## monoclinic In2Ge2O7, zirconium at the indium position, 1/6 substitution
DFT-r2SCAN results
lattice constant a: 6.867 Å
lattice constant b: 8.761 Å
lattice constant c: 4.968 Å
mean distance from the doped site to its 6 nearest neighbours: 2.095 Å
change in volume per atom: 1.711 %

## DyTi2Ga4 (I4/mmm), neutral Ti vacancy, 28-atom cell
MGGAC results
remark: doubtful
net spin moment of the cell: 25.26 μB

## SrCaHgP2 (Cmc21), neutral Hg-on-Ca antisite, 30-atom cell, from the pure elements
DFT-HSE06 results
remark: doubtful: it includes the strain energy of another functional's geometry
formation energy: 3.3 eV

## ordered BaAu3Si0.5Ge0.5 (P4mm, #99)
DFT-PBEsol results
volume: 23 Å³/atom

## Zr4NiGe (I422), neutral C interstitial, 24-atom cell
DFT-r2SCAN results
density of states within about 0.4 eV of the Fermi level: 0.951 states/eV per atom

## YCoSi (yttrium cobalt silicide) (P4/nmm, #129), (100) surface, 7.8 Å thick film
DFT-HSE06 results
theoretical band gap: 0.0 eV

## CaLaAsSe (R3m), neutral Se vacancy, 28-atom cell, from the pure elements
DFT-HSE06 results
remark: doubtful: it includes the strain energy of another functional's geometry
formation energy: 4.9 eV

## Y-Pt-Ga compound YPt3Ga4 (P4/mmm, #123), neutral yttrium antisite on the gallium site, relative to the pure elements, supercell of 32 atoms
DFT-r2SCAN results
formation energy: -0.4 eV

## L21 FeCo2Ge, chromium at the iron position, 1/8 substitution
DFT-r2SCAN results
lattice constant a: 5.700 Å
mean distance from the doped site to its 8 nearest neighbours: 2.512 Å
change in volume per atom: -0.211 %

## sulphotsumoite (Bi3Te2S), niobium at the bismuth position (next to 3 S), 1/18 substitution
DFT-PBEsol results
remark: doubtful: the moment doesn't fit the electron count, so bands are partly filled on this k-mesh
net spin moment of the cell: 1.869 μB
largest spin moment on one atom: 1.159 μB

## Bi4Sb2S2Te7 (P1, #1), tin at the bismuth position (site 3 of 4), 1/8 substitution
HSE06+D3(BJ) results
remark: doubtful: the k-mesh, or the interpolation on it, may be too coarse
theoretical widest gap near the Fermi level: 0.481 eV

## Cu-In compound Cu7In6 (R-3m, #166), (10-11) surface, 4.4 Å thick film
DFT-PBEsol results
density of states within about 0.2 eV of the Fermi level: 0.476 states/eV per atom

## Ti-Nb-Al compound Ti3Nb3Al10 (Cmmm, #65)
DFT-PBEsol results
density of states within about 0.4 eV of the Fermi level: 0.538 states/eV per atom

## Hf-Fe-Al compound HfFeAl5 (P4/mmm, #123), molybdenum at the iron position, 1/4 substitution
DFT-HSE06 results
density of states within about 0.4 eV of the Fermi level: 0.336 states/eV per atom

## RbAgS3 (rubidium silver sulfide) (C2/c, #15)
DFT-PBEsol results
hole mass (harmonic mean over directions): 1.297 m_e
shear modulus (Hill average): 6.51 GPa
Young's modulus (Hill average): 17.28 GPa
Poisson's ratio (Hill average): 0.328
longitudinal speed of sound in a polycrystal: 2.605 km/s

## WPd6In (P4/mmm), neutral W vacancy, 32-atom cell, from the pure elements
vdW-DF3-opt2 results
remark: doubtful: it includes the strain energy of another functional's geometry
formation energy: 0.0 eV